1. hydroxylated α-cristobalite SiO₂(101) (single silanols, 4.9 OH/nm²), band of the antisymmetric Si-O stretch of O bonded to two Si (one mode per cell) at the reacting site before the step O-SiH2I* + H2O → O-SiH2(OH)* + HI (earlier: SiH2I2 binds at O-H and loses I as HI), in-plane cell area of 1.6 nm²: r2SCAN+rVV10 (remark: not checked against measurements) infrared intensity (per cell, field normal to the surface) 300 km/mol
2. Si(110) slab with H atoms on the remaining surface sites, band of the Si-H stretch of SiH bonded to two Cl and Si (one mode per cell) at the reacting site after the step SiH2Cl2(g) → SiHCl2* + H* (at two bonded surface atoms (bare Si and bare Si)), in-plane cell area of 1.3 nm²: rev-vdW-DF2 (remark: not checked against measurements; the product may have lower forms) infrared intensity (per cell, field normal to the surface) 0.0 km/mol
3. (0001) face of 4H-SiC with each surface silicon capped by a single OH group, band of the torsion of CH3 bonded to Si (2 modes per cell) at the reacting site after the step O-H* + SiMe3(NMe2) → O-SiMe3* + HNMe2, in-plane cell area of 1.0 nm²: r2SCAN+rVV10 (remark: not checked against measurements; an idealized termination; the product may have lower forms; less sure, as it couples to atoms that were held) infrared intensity (per cell, field normal to the surface) 0.6 km/mol
4. clean Si0.5Ge0.5(001)-2×1, band of the Si-Ge stretch of GeH3 bonded to Si (mixed with the motion of the slab's own bonds; one mode per cell) at the reacting site after the step GeH4(g) → GeH3* + H* (at the two atoms of one dimer (bare Si and bare Si)), in-plane cell area of 2.5 nm²: rev-vdW-DF2 (remark: not checked against measurements; the product may have lower forms) infrared intensity (per cell, field normal to the surface) 0.1 km/mol